The point defect Rh_Ni in wolframite-type nickel molybdate (1 in every 4 substituted) was studied in PBEsol (remark: not the ground state), where its net spin magnetic moment per cell equals 5 μB and its highest spin magnetic moment among all atomic sites equals 1.357 μB.
Within LAK, Co substituting for Zn (site 1 of 2) in ZnAs2 [P21/c] (1 in 8) is found to have a net spin magnetic moment per cell of 3 μB and a highest spin magnetic moment among all atomic sites of 2.274 μB.
The neutral point defect V_O in trigonal MnSrTeO6 [P312] (supercell of 27 atoms) was studied in r2SCAN+rVV10, where its net spin magnetic moment per cell equals 9 μB and its highest spin magnetic moment among all atomic sites equals 2.706 μB.
Within r²SCAN, the neutral point defect Rb_i in triclinic RhRb3F6 [P-1] (supercell of 30 atoms) is found to have a net spin magnetic moment per cell of 1 μB and a highest spin magnetic moment among all atomic sites of 0.751 μB.
The point defect Cl_Te in half-Heusler FeTiTe (1 in every 16 substituted) was studied in PBEsol (remark: doubtful: the moment doesn't fit the electron count, so bands are partly filled on this k-mesh), where its net spin magnetic moment per cell equals 0.556 μB and its highest spin magnetic moment among all atomic sites equals 0.050 μB.
Within r²SCAN, Rb substituting for K in K3NaFeCl6 [R-3c] (1 in 12) is found to have a net spin magnetic moment per cell of 16 μB and a highest spin magnetic moment among all atomic sites of 3.619 μB.
Ir substituting for Sr (10-fold site) in Sr3V2O8 [R-3m] (1 in 6) was studied in r²SCAN, where its net spin magnetic moment per cell equals 3 μB.
Within optB86b-vdW, the point defect In_Ge in hexagonal Fe5Ge3 [P63/mcm] (1 in every 12 substituted) (remark: doubtful) is found to have a net spin magnetic moment per cell of 36.29 μB.
The neutral point defect V_P in orthorhombic Fr2GeP2 [Ibam] (supercell of 30 atoms) was studied in r2SCAN+D3(BJ)-ATM, where its net spin magnetic moment per cell equals 1 μB and its highest spin magnetic moment among all atomic sites equals 0.163 μB.
Within PBEsol, the point defect Be_Ni in spinel nickel germanate (1 in every 8 substituted) is found to have a net spin magnetic moment per cell of 14 μB and a highest spin magnetic moment among all atomic sites of 1.558 μB.
Ir substituting for Fe in MnFe2Al [I4/mmm] (1 in 16) was studied in r²SCAN (remark: doubtful: the moment doesn't fit the electron count, so bands are partly filled on this k-mesh), where its net spin magnetic moment per cell equals 13.36 μB and its highest spin magnetic moment among all atomic sites equals 3.133 μB.
Within r²SCAN, the point defect Mg_Ga in rhombohedral InGaZnO4 (IGZO) [R3m] (1 in every 4 substituted) is found to have a net spin magnetic moment per cell of 1 μB and a highest spin magnetic moment among all atomic sites of 0.173 μB.
Within r2SCAN+D3(BJ), the point defect Cd_Ag in monoclinic AgAuF5 [C2/c] (1 in every 4 substituted) is found to have a net spin magnetic moment per cell of 1 μB and a highest spin magnetic moment among all atomic sites of 0.507 μB.
The point defect Cu_Co in hexagonal CsCoCl3 (cesium cobalt trichloride) [P63/mmc] (Cu doping level: 16.7%) was studied in HSE06, where its net spin magnetic moment per cell equals 16 μB and its highest spin magnetic moment among all atomic sites equals 2.644 μB.
The neutral point defect Zr_Rh in cubic RhZrAs [F-43m] (supercell of 24 atoms) was studied in r²SCAN (remark: doubtful: the moment doesn't fit the electron count, so bands are partly filled on this k-mesh), where its net spin magnetic moment per cell equals 3.666 μB and its highest spin magnetic moment among all atomic sites equals 0.794 μB.
The neutral point defect F_i in monoclinic Sr2GeO4 (strontium orthogermanate) [P21/m] (supercell of 28 atoms) was studied in AM05, where its net spin magnetic moment per cell equals 1 μB and its highest spin magnetic moment among all atomic sites equals 0.412 μB.
Within HSE12s, the neutral point defect Sn_i in orthorhombic SnCdK2 [Cmcm] (supercell of 32 atoms) is found to have a net spin magnetic moment per cell of 0.000 μB and a highest spin magnetic moment among all atomic sites of 0.000 μB.
Within TASK, the point defect Sn_Ga (site 2 of 2) in tetragonal Ga3BP4 [P-4m2] (1 in every 12 substituted) (remark: doubtful: the moment doesn't fit the electron count, so bands are partly filled on this k-mesh) is found to have a net spin magnetic moment per cell of 0.555 μB and a highest spin magnetic moment among all atomic sites of 0.026 μB.
Within r2SCAN+rVV10, Mg7CoGe6O21 [P-1] (close pair) (remark: doubtful: the run may have ended in a false, metastable or unconverged electronic or spin state) is found to have a net spin magnetic moment per cell of 0.000 μB and a highest spin magnetic moment among all atomic sites of 0.045 μB.
Within PBE0, the neutral point defect V_Sn in tetragonal SnSi5C6 [P-4m2] (supercell of 48 atoms) (remark: doubtful) is found to have a net spin magnetic moment per cell of 2 μB and a highest spin magnetic moment among all atomic sites of 0.273 μB.
Within r²SCAN, the neutral point defect V_Sr (site 2 of 2) in tetragonal ordered Ba0.25Sr0.75S [P4/mmm] (supercell of 32 atoms) (remark: doubtful: the moment doesn't fit the electron count, so bands are partly filled on this k-mesh) is found to have a net spin magnetic moment per cell of 1.784 μB and a highest spin magnetic moment among all atomic sites of 0.252 μB.
orthorhombic Ga6CdN2P5 [Imm2] (short dopant–dopant distance) was studied in r2SCAN+D3(BJ)-ATM (remark: doubtful: the moment doesn't fit the electron count, so bands are partly filled on this k-mesh), where its net spin magnetic moment per cell equals 0.500 μB and its highest spin magnetic moment among all atomic sites equals 0.106 μB.
The neutral point defect As_Al (site 1 of 3) in monoclinic Al3Ga4As6Sb [Cm] (supercell of 56 atoms) was studied in r2SCAN+D3(BJ), where its net spin magnetic moment per cell equals 0.000 μB and its highest spin magnetic moment among all atomic sites equals 0.000 μB.
Within r2SCAN+rVV10, a neutral O vacancy (3-fold site) in FeCuBi2O6 [R3] (40-atom cell) (remark: not the ground state; doubtful) is found to have a net spin magnetic moment per cell of 14 μB and a highest spin magnetic moment among all atomic sites of 3.732 μB.